Simulation summary

crystal, method, remark, result
amorphous Y54Hf46 oxide, r²SCAN+rVV10, a learned potential made the glass, mean Born charge (Hf) 4.81 e; mean Born charge (O) -2.46 e; mean Born charge (Y) 3.79 e
melt-quenched amorphous Si19.8B8.3Al7.9O64, r²SCAN+rVV10, a learned potential made the glass; the cells have voids, mean Born charge (Al) 2.63 e; mean Born charge (B) 2.21 e; mean Born charge (O) -1.61 e; mean Born charge (Si) 3.20 e
amorphous Hf0.64Sc0.28Al0.08O1.279N0.361, r²SCAN+rVV10, a learned potential made the glass, mean Born charge (Al) 2.83 e; mean Born charge (Hf) 4.83 e; mean Born charge (N) -3.13 e; mean Born charge (O) -2.55 e; mean Born charge (Sc) 3.81 e
amorphous Si86Mg14 oxynitride with 20% N, r²SCAN+rVV10, a learned potential made the glass, mean Born charge (Mg) 2.03 e; mean Born charge (N) -2.03 e; mean Born charge (O) -1.72 e; mean Born charge (Si) 3.16 e
melt-quenched amorphous Ta12.9La10.9Hf9.2O67, r²SCAN+rVV10, a learned potential made the glass, mean Born charge (Hf) 4.93 e; mean Born charge (La) 4.32 e; mean Born charge (O) -2.46 e; mean Born charge (Ta) 5.58 e
melt-quenched amorphous Hf21.4La18.3O40.4N19.9, r²SCAN+rVV10, a learned potential made the glass, mean Born charge (Hf) 4.44 e; mean Born charge (La) 4.19 e; mean Born charge (N) -3.18 e; mean Born charge (O) -2.69 e
melt-quenched amorphous Si30.1Ca7.1O54N8.8, r²SCAN+rVV10, a learned potential made the glass, mean Born charge (Ca) 2.36 e; mean Born charge (N) -2.03 e; mean Born charge (O) -1.73 e; mean Born charge (Si) 3.16 e
"melt-quenched amorphous germanium-antimony-sulfur (30 at.% Ge, 21 at.% Sb and 49 at.% S)", r²SCAN+rVV10, a learned potential made the glass, mean Born charge (Ge) 2.30 e; mean Born charge (S) -2.06 e; mean Born charge (Sb) 1.52 e
amorphous 88HfO2–12MgO (mol%), r²SCAN+rVV10, a learned potential made the glass, mean Born charge (Hf) 4.97 e; mean Born charge (Mg) 2.18 e; mean Born charge (O) -2.47 e
amorphous Al39Zn35In26 oxide, r²SCAN+rVV10, a learned potential made the glass, mean Born charge (Al) 2.78 e; mean Born charge (In) 3.17 e; mean Born charge (O) -2.00 e; mean Born charge (Zn) 2.11 e
melt-quenched amorphous Hf13.8Al12.3Sc11.2O62.8, r²SCAN+rVV10, a learned potential made the glass, mean Born charge (Al) 2.92 e; mean Born charge (Hf) 4.80 e; mean Born charge (O) -2.29 e; mean Born charge (Sc) 3.70 e
amorphous Ti58Hf37Ge5 oxide, r²SCAN+rVV10, a learned potential made the glass, mean Born charge (Ge) 4.04 e; mean Born charge (Hf) 5.27 e; mean Born charge (O) -2.52 e; mean Born charge (Ti) 4.99 e
amorphous La59Hf41 oxide, r²SCAN+rVV10, a learned potential made the glass, mean Born charge (Hf) 4.75 e; mean Born charge (La) 4.13 e; mean Born charge (O) -2.58 e
melt-quenched amorphous Al15.2Hf14.4Mg9.4O61, r²SCAN+rVV10, a learned potential made the glass, mean Born charge (Al) 2.85 e; mean Born charge (Hf) 4.66 e; mean Born charge (Mg) 2.10 e; mean Born charge (O) -2.14 e
melt-quenched amorphous B28.7Si14.2O28.6N28.6, r²SCAN+rVV10, a learned potential made the glass, mean Born charge (B) 2.08 e; mean Born charge (N) -2.01 e; mean Born charge (O) -1.74 e; mean Born charge (Si) 3.31 e
amorphous Ge85Si10La5 oxide, r²SCAN+rVV10, a learned potential made the glass, mean Born charge (Ge) 3.34 e; mean Born charge (La) 3.93 e; mean Born charge (O) -1.71 e; mean Born charge (Si) 3.32 e
melt-quenched amorphous Ti18.5Bi17.8O63.7, r²SCAN+rVV10, a learned potential made the glass, mean Born charge (Bi) 4.48 e; mean Born charge (O) -2.69 e; mean Born charge (Ti) 4.93 e
melt-quenched amorphous Al26.2Si9.9B1.9O62, r²SCAN+rVV10, a learned potential made the glass, mean Born charge (Al) 2.75 e; mean Born charge (B) 2.22 e; mean Born charge (O) -1.73 e; mean Born charge (Si) 3.15 e
melt-quenched amorphous Si17.7Ge11.6Al4.8O65.9, r²SCAN+rVV10, a learned potential made the glass, mean Born charge (Al) 2.72 e; mean Born charge (Ge) 3.24 e; mean Born charge (O) -1.64 e; mean Born charge (Si) 3.24 e
melt-quenched amorphous Ta18.3Nb5.1Bi3.3Ge3.3O70, r²SCAN+rVV10, a learned potential made the glass, mean Born charge (Bi) 4.41 e; mean Born charge (Ge) 4.08 e; mean Born charge (Nb) 6.02 e; mean Born charge (O) -2.50 e; mean Born charge (Ta) 6.31 e
melt-quenched amorphous Al22.6Hf6.7Si5.2Zr2.6O62.9, r²SCAN+rVV10, a learned potential made the glass, mean Born charge (Al) 2.92 e; mean Born charge (Hf) 4.56 e; mean Born charge (O) -2.00 e; mean Born charge (Si) 3.31 e; mean Born charge (Zr) 4.63 e
"melt-quenched amorphous germanium-arsenic-phosphorus-selenium (16 at.% Ge, 9 at.% As, 7 at.% P and 68 at.% Se)", r²SCAN+rVV10, a learned potential made the glass, mean Born charge (As) 1.71 e; mean Born charge (Ge) 2.43 e; mean Born charge (P) 1.46 e; mean Born charge (Se) -0.95 e
melt-quenched amorphous Ta16.5Al10Zr5.8O67.7, r²SCAN+rVV10, a learned potential made the glass, mean Born charge (Al) 3.17 e; mean Born charge (O) -2.30 e; mean Born charge (Ta) 5.68 e; mean Born charge (Zr) 5.08 e
melt-quenched amorphous IGTO (In:Ga:Sn = 60:35:5), r²SCAN+rVV10, a learned potential made the glass, mean Born charge (Ga) 2.97 e; mean Born charge (In) 3.30 e; mean Born charge (O) -2.11 e; mean Born charge (Sn) 3.98 e
melt-quenched amorphous Si22.4Al4.1P4.1Y3.4O66.1, r²SCAN+rVV10, a learned potential made the glass, mean Born charge (Al) 2.75 e; mean Born charge (O) -1.66 e; mean Born charge (P) 3.50 e; mean Born charge (Si) 3.23 e; mean Born charge (Y) 3.55 e
amorphous 85TiO2–15ZrO2 (mol%), r²SCAN+rVV10, a learned potential made the glass, mean Born charge (O) -2.66 e; mean Born charge (Ti) 5.29 e; mean Born charge (Zr) 5.61 e
amorphous Ge18Sb17Se65, r²SCAN+rVV10, a learned potential made the glass, mean Born charge (Ge) 2.52 e; mean Born charge (Sb) 2.82 e; mean Born charge (Se) -1.45 e
"melt-quenched amorphous germanium-tellurium-selenium (17 at.% Ge, 9 at.% Te and 74 at.% Se)", r²SCAN+rVV10, a learned potential made the glass, mean Born charge (Ge) 2.40 e; mean Born charge (Se) -0.65 e; mean Born charge (Te) 0.74 e
melt-quenched amorphous SrTiO3, r²SCAN+rVV10, a learned potential made the glass, mean Born charge (O) -2.21 e; mean Born charge (Sr) 2.58 e; mean Born charge (Ti) 4.04 e
melt-quenched amorphous Hf18.8Ba10.3Ti7.7O63.2, r²SCAN+rVV10, a learned potential made the glass, mean Born charge (Ba) 2.82 e; mean Born charge (Hf) 4.73 e; mean Born charge (O) -2.39 e; mean Born charge (Ti) 4.20 e
melt-quenched amorphous (Al0.85La0.15)2O3, r²SCAN+rVV10, a learned potential made the glass, mean Born charge (Al) 2.73 e; mean Born charge (La) 3.93 e; mean Born charge (O) -1.94 e
melt-quenched amorphous SiN1.333, r²SCAN+rVV10, a learned potential made the glass, mean Born charge (N) -2.48 e; mean Born charge (Si) 3.31 e